{"formula": "CuIr4RuW2", "sg": "P3m1, no. 156", "case": "(11-20) surface plane, thickness t = 5.5 Å", "xc": "BLYP", "density of states within about 0.2 eV of the Fermi level [states/eV per atom]": 1.100}
{"formula": "GaAgPd2", "sg": "P4/mmm, no. 123", "case": "(110) surface plane, thickness t = 6.2 Å", "xc": "mBEEF", "remark": "doubtful", "density of states within about 0.2 eV of the Fermi level [states/eV per atom]": 0.263}
{"formula": "Ag2Cu5", "sg": "I4/mmm", "case": "(001) surface, 11.9 Å film", "xc": "HSE12s", "theoretical band gap [eV]": 0.00}
{"formula": "Zr2Ta3Ge4", "sg": "P21/c", "case": "Nb substituting for Ta (14-fold site), 1 in 12", "xc": "r²SCAN", "density of states within about 0.4 eV of the Fermi level [states/eV per atom]": 0.352}
{"formula": "NiInO3", "sg": "Pnma, no. 62", "case": "(001) surface plane, thickness t = 5.1 Å", "xc": "r²SCAN", "largest spin moment on one atom [μB]": 0.866}
{"formula": "BiCa2Sb", "sg": "R3m, no. 160", "case": "neutral V_{Ca} (site 2 of 2), supercell of 32 atoms", "xc": "optB88-vdW", "density of states within about 0.4 eV of the Fermi level [states/eV per atom]": 0.268}
{"formula": "V3CrRu4", "sg": "Im-3m", "xc": "r²SCAN", "remark": "doubtful", "formation energy [eV per atom]": -0.24}
{"formula": "SnInAg", "sg": "P2/m, no. 10", "case": "neutral In_{Sn}, supercell of 24 atoms", "xc": "HLE17", "density of states within about 0.4 eV of the Fermi level [states/eV per atom]": 0.392}
{"formula": "PtPd2Ag3", "sg": "P-3m1", "xc": "SOGGA", "remark": "doubtful", "density of states within about 0.4 eV of the Fermi level [states/eV per atom]": 0.633}
{"formula": "AuNb5", "sg": "P-1, no. 2", "xc": "SevenNet-0 (machine-learned potential)", "remark": "doubtful: it relaxed to a cell whose proportions differ from the given one's by over 8%", "bulk modulus [GPa]": 173}
{"formula": "InSbTe4", "sg": "C2/m", "xc": "GGA-PBEsol", "formation energy [eV per atom]": -0.11}
{"formula": "Te4O6ClF3", "sg": "P1", "xc": "SevenNet-0+D3(BJ) (machine-learned potential)", "volume [Å³ per atom]": 14.7}
{"formula": "Cs3RbTe2", "sg": "P-4m2", "case": "neutral Cs vacancy (site 2 of 3), 24-atom cell", "xc": "vdW-DF-C09", "theoretical widest gap near the Fermi level [eV]": 1.806, "theoretical gap between filled and empty levels [eV]": 0.000}
{"formula": "Ru3PtGeSi3", "sg": "P4mm", "xc": "HSE06", "remark": "doubtful: it includes the strain energy of another functional's geometry", "formation energy [eV per atom]": -0.54}
{"formula": "Ga2PdSrSi", "sg": "C2, no. 5", "xc": "HSE06", "volume [Å³ per atom]": 19.5}
{"formula": "GaNaK2As2", "case": "thin film exposing the (010) face, with a thickness of about 7 Å", "xc": "vdW-DF-cx", "electron affinity [eV]": 0.67}
{"formula": "YPd5Ga", "sg": "P4/mmm", "case": "neutral Y vacancy, 28-atom cell, from the pure elements", "xc": "optB88-vdW", "remark": "doubtful: it includes the strain energy of another functional's geometry", "formation energy [eV]": 5.24}
{"formula": "Cu6NiPt5", "sg": "Immm, no. 71", "case": "(001) surface plane, thickness t = 5.7 Å", "xc": "GGA-PBEsol", "work function [eV]": 5.36}
{"formula": "GaAl6P6Sb", "sg": "Cm", "case": "Hg substituting for Al (site 4 of 6), 1 in 18", "xc": "PBEsol+D3(BJ)", "remark": "doubtful: it includes the strain energy of another functional's geometry", "substitution energy [eV]": 0.80}
{"formula": "Mo3B2", "sg": "P4/mbm, no. 127", "case": "Ga_{Mo} (6-fold site), sublattice concentration 1/18", "xc": "r²SCAN", "density of states within about 0.4 eV of the Fermi level [states/eV per atom]": 0.467}
{"formula": "Ni3Ir", "sg": "P4/mmm, no. 123", "case": "In_{Ir}, sublattice concentration 1/8", "xc": "SevenNet-l3i5 (machine-learned potential)", "substitution energy [eV]": -0.34}
{"formula": "Ni3Fe2Mn", "sg": "P4/nmm, no. 129", "case": "(100) surface plane, thickness t = 5.2 Å", "xc": "GGA-PBEsol", "density of states within about 0.2 eV of the Fermi level [states/eV per atom]": 1.266, "spin polarisation near the Fermi level [%]": -34.21, "largest spin moment on one atom [μB]": 3.802}
{"formula": "HfMgAs2", "sg": "R-3m, no. 166", "xc": "GGA-PBEsol", "formation energy [eV per atom]": -0.77}
{"formula": "modified-fluorite RuO2", "xc": "PBEsol+DMFT", "largest lasting moment of a d shell in the paramagnet [μB]": 0.520, "largest instantaneous moment of a d shell [μB]": 1.674}